Calculated properties

Calculations on bis(ethylbenzene)molybdenum adsorbed on hydroxylated monoclinic ZrO2(-111), with 4.5 bridging OH per nm² (1.33 nm² cell) with transition-state theory on rev-vdW-DF2//r2SCAN+rVV10 (remark: not checked against measurements) yield an Arrhenius E_des for intact molecular desorption at 250 °C of 0.80 eV, a log10 of the first-order rate constant for molecular desorption in s⁻¹ at 150 °C of 9.0, a log10 of the first-order rate constant for molecular desorption in s⁻¹ at 250 °C of 10.9, a log10 of the first-order rate constant for molecular desorption in s⁻¹ at 350 °C of 12.1 and a log10 of the first-order rate constant for molecular desorption in s⁻¹ at 450 °C of 13.0.

Calculations on MoCl5 adsorbed on a full inhibitor layer of 1,3-dimethylimidazol-2-ylidene (bound by IMe → C5H7N2* + ½ H2; 3.4 per nm²), less one molecule per cell, on bare W(110) (1.48 nm² cell) with transition-state theory on optB88-vdW//r2SCAN+rVV10 (remark: not checked against measurements; with estimated vibrations) yield an Arrhenius E_des for intact molecular desorption at 400 °C of 3.91 eV, a log10 of the first-order rate constant for molecular desorption in s⁻¹ at 250 °C of -19.0, a log10 of the first-order rate constant for molecular desorption in s⁻¹ at 400 °C of -10.6 and a log10 of the first-order rate constant for molecular desorption in s⁻¹ at 550 °C of -5.2.

With transition-state theory on HSE06-D3(BJ)//r2SCAN+rVV10, we obtain for methoxo(methyl)bis(methylcyclopentadienyl)hafnium adsorbed on a full inhibitor layer of acetylacetone (enol) (bound by Hacac + NH2* → C5H7O2* + NH3; 3.4 per nm²), less one molecule per cell, on amorphous Si3N4 film surface with NH2 and NH site densities of 4.3 and 4.3 nm⁻², respectively (cell footprint 1.16 nm²) (remark: not checked against measurements; one patch of a glass that a learned potential made; the slab has a lower form; with estimated vibrations) an Arrhenius E_des for intact molecular desorption at 250 °C of 0.83 eV, a log10 of the first-order rate constant for molecular desorption in s⁻¹ at 150 °C of 8.9, a log10 of the first-order rate constant for molecular desorption in s⁻¹ at 250 °C of 10.8 and a log10 of the first-order rate constant for molecular desorption in s⁻¹ at 350 °C of 12.0.

With transition-state theory on HSE06-D3(BJ)//r2SCAN+rVV10, we obtain for WCl5 adsorbed on a-Al2O3 slab with 7.2 surface OH per nm² (cell footprint 1.11 nm²) (remark: not checked against measurements; includes a surface proton's move; one patch of a glass that a learned potential made; the adsorbed molecule has a nearly broken bond; the slab has a lower form) an Arrhenius E_des for intact molecular desorption at 250 °C of 2.30 eV, a log10 of the first-order rate constant for molecular desorption in s⁻¹ at 150 °C of -8.5, a log10 of the first-order rate constant for molecular desorption in s⁻¹ at 250 °C of -3.3, a log10 of the first-order rate constant for molecular desorption in s⁻¹ at 350 °C of 0.3 and a log10 of the first-order rate constant for molecular desorption in s⁻¹ at 450 °C of 2.8.

With transition-state theory on r2SCAN+rVV10, we obtain for MoCl5 adsorbed on a full inhibitor layer of trimethoxy(propyl)silane (bound by Si(nPr)(OMe)3 → SiC6H15O3* + ½ H2; 1.9 per nm²) on clean Ru(0001) (cell footprint 1.57 nm²) (remark: not checked against measurements; the inhibitors move aside, over an unknown barrier; with estimated vibrations) an Arrhenius E_des for intact molecular desorption at 400 °C of 4.51 eV, a log10 of the prefactor of molecular desorption in s⁻¹ at 400 °C of 18.6, a log10 of the first-order rate constant for molecular desorption in s⁻¹ at 250 °C of -24.9, a log10 of the first-order rate constant for molecular desorption in s⁻¹ at 400 °C of -15.2 and a log10 of the first-order rate constant for molecular desorption in s⁻¹ at 550 °C of -9.0.

With transition-state theory on rev-vdW-DF2//r2SCAN+rVV10, we obtain for tris(acetylacetonato)ruthenium adsorbed on a full inhibitor layer of (dimethylamino)trimethylsilane (bound by SiMe3(NMe2) + H* → SiC3H9* + C2H7N; 2.8 per nm²), less one molecule per cell, on a-SiO2 slab with 4.1 surface OH per nm² (cell footprint 1.45 nm²) (remark: not checked against measurements; crowded by its periodic images; one patch of a glass that a learned potential made; the slab has a lower form; with estimated vibrations) an Arrhenius E_des for intact molecular desorption at 250 °C of 0.66 eV, a log10 of the first-order rate constant for molecular desorption in s⁻¹ at 150 °C of 11.3 and a log10 of the first-order rate constant for molecular desorption in s⁻¹ at 250 °C of 12.9.

With transition-state theory on rev-vdW-DF2//r2SCAN+rVV10, we obtain for MoCl5 adsorbed on a full inhibitor layer of methanethiol (bound by MeSH → CH3S* + ½ H2; 7.8 per nm²), less one molecule per cell, on clean Mo(110) (cell footprint 1.54 nm²) (remark: not checked against measurements; each molecule is taken to wait as the bound ion; the adsorbed precursor is ionized, so this holds only at about one per cell; with estimated vibrations) an Arrhenius E_des for intact molecular desorption at 400 °C of 1.91 eV, a log10 of the first-order rate constant for molecular desorption in s⁻¹ at 250 °C of -1.6, a log10 of the first-order rate constant for molecular desorption in s⁻¹ at 400 °C of 2.5 and a log10 of the first-order rate constant for molecular desorption in s⁻¹ at 550 °C of 5.1.

Calculations on tetrakis(dimethylamido)hafnium adsorbed on a full inhibitor layer of bis(dimethylamino)dimethylsilane (bound by SiMe2(NMe2)2 + H* → SiC4H12N* + C2H7N; 1.4 per nm²) on Cu2O(100) with bridging OH at an areal density of 5.6/nm², standing in for copper's native oxide (cell footprint 1.43 nm²) with transition-state theory on rev-vdW-DF2//r2SCAN+rVV10 (remark: not checked against measurements; with estimated vibrations) yield an Arrhenius E_des for intact molecular desorption at 250 °C of 0.63 eV, a log10 of the first-order rate constant for molecular desorption in s⁻¹ at 150 °C of 11.6 and a log10 of the first-order rate constant for molecular desorption in s⁻¹ at 250 °C of 13.0.